Task: estimate the DFT-r2SCAN result for La(SeO3)2 (No. 15).
Answer: avg. Bader vol. (La) 18.4 Å³, avg. Bader vol. (Se) 14.3 Å³ and avg. Bader vol. (O) 14.9 Å³

Task: estimate the DFT-r2SCAN result for Ta2NiAl3 (No. 166).
Answer: avg. Bader vol. (Ta) 18.0 Å³, avg. Bader vol. (Ni) 24.1 Å³ and avg. Bader vol. (Al) 9.2 Å³

Task: estimate the r2SCAN+rVV10 result for C12H14O2 (P-1).
Answer: avg. Bader vol. (C) 9.9 Å³, avg. Bader vol. (H) 6.1 Å³ and avg. Bader vol. (O) 15.9 Å³

Task: estimate the DFT-r2SCAN result for Mn2Pt5In (No. 55).
Answer: avg. Bader vol. (Mn) 10.2 Å³, avg. Bader vol. (Pt) 18.2 Å³ and avg. Bader vol. (In) 13.8 Å³

Q: What does r2SCAN+rVV10 give for Ba3Ge4P6 (P21/m)?
A: The avg. Bader vol. (Ba) is 26.9 Å³, the avg. Bader vol. (Ge) is 17.8 Å³ and the avg. Bader vol. (P) is 29.2 Å³.

Q: What does DFT-r2SCAN give for NaEuVO4 (No. 63)?
A: The avg. Bader vol. (Na) is 9.2 Å³, the avg. Bader vol. (Eu) is 17.6 Å³, the avg. Bader vol. (V) is 7.9 Å³ and the avg. Bader vol. (O) is 17.3 Å³.

Q: What does DFT-r2SCAN give for Ti2FeGe2 (C2/m)?
A: The avg. Bader vol. (Ti) is 11.3 Å³, the avg. Bader vol. (Fe) is 13.4 Å³ and the avg. Bader vol. (Ge) is 19.9 Å³.

Q: What does DFT-r2SCAN give for Co4Ga (I4/m)?
A: The avg. Bader vol. (Co) is 11.3 Å³ and the avg. Bader vol. (Ga) is 11.8 Å³.

Q: What does DFT-r2SCAN give for NiPt (Pmc21)?
A: The avg. Bader vol. (Ni) is 10.2 Å³ and the avg. Bader vol. (Pt) is 16.2 Å³.

Task: estimate the DFT-r2SCAN result for Sr2BN2Cl (Pnma).
Answer: avg. Bader vol. (Sr) 18.4 Å³, avg. Bader vol. (B) 3.9 Å³, avg. Bader vol. (N) 23.3 Å³ and avg. Bader vol. (Cl) 32.2 Å³

Q: What does DFT-r2SCAN give for Ca8PdPt5 (I-4)?
A: The avg. Bader vol. (Ca) is 14.0 Å³, the avg. Bader vol. (Pd) is 35.3 Å³ and the avg. Bader vol. (Pt) is 37.2 Å³.

Q: What does DFT-r2SCAN give for AgGe2SiP4 (No. 42)?
A: The avg. Bader vol. (Ag) is 20.9 Å³, the avg. Bader vol. (Ge) is 17.5 Å³, the avg. Bader vol. (Si) is 9.1 Å³ and the avg. Bader vol. (P) is 24.4 Å³.

Task: estimate the r2SCAN+rVV10 result for LaSe2S (No. 63).
Answer: avg. Bader vol. (La) 19.7 Å³, avg. Bader vol. (Se) 25.6 Å³ and avg. Bader vol. (S) 25.7 Å³

Q: What does r2SCAN+rVV10 give for Ba2ScBi2 (No. 72)?
A: The avg. Bader vol. (Ba) is 32.9 Å³, the avg. Bader vol. (Sc) is 15.1 Å³ and the avg. Bader vol. (Bi) is 59.2 Å³.

Q: What does r2SCAN+U give for BaPuCl4 (No. 15)?
A: The avg. Bader vol. (Ba) is 26.7 Å³, the avg. Bader vol. (Pu) is 21.6 Å³ and the avg. Bader vol. (Cl) is 30.9 Å³.

Q: What does DFT-r2SCAN give for Fe2As3Se (No. 6)?
A: The avg. Bader vol. (Fe) is 10.7 Å³, the avg. Bader vol. (As) is 18.0 Å³ and the avg. Bader vol. (Se) is 19.0 Å³.

Task: estimate the DFT-r2SCAN result for Ti6PtTe2 (P-62m).
Answer: avg. Bader vol. (Ti) 12.6 Å³, avg. Bader vol. (Pt) 28.0 Å³ and avg. Bader vol. (Te) 29.5 Å³

Task: estimate the r2SCAN+rVV10 result for Na2Ga2Te3Se (No. 5).
Answer: avg. Bader vol. (Na) 11.1 Å³, avg. Bader vol. (Ga) 16.8 Å³, avg. Bader vol. (Te) 50.2 Å³ and avg. Bader vol. (Se) 40.7 Å³

Q: What does DFT-r2SCAN give for Ba2Rh5Sn4 (Fmmm)?
A: The avg. Bader vol. (Ba) is 26.4 Å³, the avg. Bader vol. (Rh) is 22.7 Å³ and the avg. Bader vol. (Sn) is 21.6 Å³.

Task: estimate the DFT-r2SCAN result for Sr3P2S8 (P-3m1).
Answer: avg. Bader vol. (Sr) 19.8 Å³, avg. Bader vol. (P) 9.1 Å³ and avg. Bader vol. (S) 29.2 Å³

Task: estimate the DFT-r2SCAN result for HfMn2B2 (No. 139).
Answer: avg. Bader vol. (Hf) 12.1 Å³, avg. Bader vol. (Mn) 10.6 Å³ and avg. Bader vol. (B) 10.7 Å³

Task: estimate the r2SCAN+U+rVV10 result for K2CuBr2Cl2 (Fmmm).
Answer: avg. Bader vol. (K) 20.8 Å³, avg. Bader vol. (Cu) 16.2 Å³, avg. Bader vol. (Br) 40.0 Å³ and avg. Bader vol. (Cl) 32.1 Å³

Task: estimate the r2SCAN+rVV10 result for C4H17B11 (No. 11).
Answer: avg. Bader vol. (C) 9.6 Å³, avg. Bader vol. (H) 9.5 Å³ and avg. Bader vol. (B) 6.1 Å³

Q: What does r2SCAN+rVV10 give for Ba3SiO (C2/m)?
A: The avg. Bader vol. (Ba) is 40.3 Å³, the avg. Bader vol. (Si) is 40.5 Å³ and the avg. Bader vol. (O) is 18.6 Å³.